## Sr2LiO2Br (R-3m, No. 166)
M08-HX results
calculated Eg: 6.42 eV

## Li3SbSe2S2 (Fmm2)
DFT (LDA) results
calculated Eg: 1.53 eV

## AuSnBi (F-43m, No. 216)
DFT (LDA) results
calculated Eg: 0.00 eV

## HgTe (F-43m), -1.5% biaxial strain in the (001) plane
r2SCAN+SOC results
calculated Eg: 0.00 eV
measured: unstrained HgTe (F-43m): band gap = 0.0 eV (300 K)

## ZrPt2O6 (P-31m, No. 162)
hybrid DFT (HSE06) results
calculated Eg: 3.12 eV

## YbNi4Zn (F-43m, No. 216), on the lattice of YbNi4Au
hybrid DFT (HSE06) results
calculated Eg: 0.00 eV

## LaHfNi2 (Amm2)
DFT (LDA) results
calculated Eg: 0.00 eV

## aluminum niobate (AlNbO4) (P2/c, No. 13), +2% biaxial strain in the (100) plane, other dimensions held
GW (G₀W₀@PBEsol) results
calculated Eg: 4.82 eV

## HfSn2S3Se3 (P3m1, No. 156)
rev-vdW-DF2 results
calculated Eg: 0.57 eV

## SrCa2PbTeSe3 (Pm)
evGW0@r2SCAN results
calculated Eg: 3.22 eV

## LaTiCu2Ga (I-4m2, No. 119)
MS-PBEl results
calculated Eg: 0.00 eV

## Cd3Zn4S7 (R3m, No. 160)
DFT (r2SCAN) results
calculated Eg: 1.82 eV

## TaNiIr2 (I-4m2, No. 119)
hybrid DFT (HSE06) results
calculated Eg: 0.00 eV

## silica (SiO2) (Cc, No. 9), +1.6% biaxial strain in the (010) plane
HISS results
calculated Eg: 8.40 eV
measured: unstrained SiO2 (quartz, P3121): band gap = 9.0 eV (approximate)

## rhombohedral barium titanate, at 8 GPa
hybrid DFT (HSE06) results
calculated Eg: 3.43 eV
measured: BaTiO3 (P4mm) at ambient pressure: band gap = 3.23 eV

## LaPdAu2 (R3m, No. 160)
DFT (r2SCAN) results
calculated Eg: 0.00 eV

## LiRhS2 (P-3m1, No. 164), +4.5% shear strain between [0001] and [1-100]
DFT (r2SCAN) results
calculated Eg: 1.03 eV

## CdSe (R3m), on the lattice of CdS
hybrid DFT (HSE06) results
calculated Eg: 1.83 eV
measured: unstrained CdSe (α, P63mc): band gap = 1.74 eV (298 K)

## Ag4SSe (P4mm, No. 99)
HSEsol results
calculated Eg: 1.68 eV

## Zr3Ti2Cu (P4/mmm)
PBEsol+DMFT results
calculated Eg: 0.00 eV

## Mg2AsH (R-3m, No. 166)
HSE12 results
calculated Eg: 2.74 eV

## Mg2Hg2TeSe3 (Fmm2)
hybrid DFT (HSE06) results
calculated Eg: 1.35 eV

## Ga3AlBAs5 (R3m, No. 160)
hybrid DFT (HSE06) results
calculated Eg: 0.71 eV

## Zr2AuZn (Pmmm, No. 47)
HISS+SOC results
calculated Eg: 0.00 eV

## GaBNAs (P-6m2, No. 187), -3% biaxial strain in the (0001) plane
LC-ωPBE results
calculated Eg: 4.05 eV

## K3BO3 (P6_3/m, No. 176), on the lattice of Tl3BO3
AM05 results
calculated Eg: 1.45 eV

## LiIn2AlCl6 (Fm-3m, No. 225)
HSE03 results
calculated Eg: 4.05 eV

## Sc2Ge (P-3m1)
HSE06+D3(BJ) results
calculated Eg: 0.00 eV

## RbScTe2 (R3m, No. 160)
DFT (LDA) results
calculated Eg: 0.69 eV

## tin diselenide (SnSe2) (R-3m, No. 166), at 4.5 GPa
hybrid DFT (HSE06) results
calculated Eg: 0.42 eV
measured: SnSe2 (phase not stated) at ambient pressure: band gap = 1.0 eV (indirect, bulk)

## NaLa2CsTe4 (P2/m, No. 10)
DFT-PBEsol results
calculated Eg: 1.48 eV

## Cd4N2BrI (R-3m, No. 166)
hybrid DFT (HSE06) results
calculated Eg: 0.00 eV